r²SCAN run on AgI [Fm-3m] finished: magnetic moment = 0.00 Bohr magnetons per atom
GGA-PBE run on Bi₂Te₃ [C2/m] finished: magnetic moment = 0.00 Bohr magnetons per atom
HSE06 run on corundum-type Nb₂Mg₄O₉ finished: magnetic moment = 0.00 Bohr magnetons per atom
r²SCAN run on Cd₂Rb₁₀O₇ [R3̄] finished: magnetic moment = 0.00 Bohr magnetons per atom
r2SCAN+rVV10 run on RbCoO2 [I-42d] finished: magnetic moment = 0.00 Bohr magnetons per atom
GGA-PBE run on Fe₂LiO₂N [Cmc2₁] finished: magnetic moment = 0.00 Bohr magnetons per atom
r²SCAN run on MoCrLiCl₇ [C2] (remark: the magnetic order is undecided) finished: magnetic moment = 0.00 Bohr magnetons per atom
r²SCAN run on Sc₃GeB [Cmmm] finished: magnetic moment = 0.00 Bohr magnetons per atom
r²SCAN run on RbCsO [Imma] finished: magnetic moment = 0.00 Bohr magnetons per atom
r²SCAN run on ThMn2GaGe [P4/nmm] finished: magnetic moment = 0.00 Bohr magnetons per atom
r²SCAN run on InBO₂ [R3] finished: magnetic moment = 0.00 Bohr magnetons per atom
GGA-PBE run on BaAsBr [Pnma] finished: magnetic moment = 0.00 Bohr magnetons per atom
r²SCAN run on Pr₂O₆ [R3̄c] (remark: 4f moments left out) finished: magnetic moment = 0.00 Bohr magnetons per atom
r²SCAN run on BeMn₂Si₃ [P4mm] finished: magnetic moment = 0.00 Bohr magnetons per atom
r2SCAN+rVV10 run on Cr2CCl2 [R-3m] finished: magnetic moment = 0.00 Bohr magnetons per atom
HSE06 run on Sn₂Cs₃I₂Cl₅ [I4/mmm] finished: magnetic moment = 0.00 Bohr magnetons per atom